Crystal, Space group, Theory, Remark, Energy relative to the zinc blende structure [meV/atom]
Co1 N1, "P6_3mc, no. 186", rSCAN, doubtful: it includes the strain energy of another functional's geometry, 55.62